Simulation summary

Task: estimate the r²SCAN result for gold in an interstitial position in wurtzite beryllium oxide (remark: the guest may have taken a host atom's site).
Answer: Bader charge of the Au atom in charge state -1 -0.96 e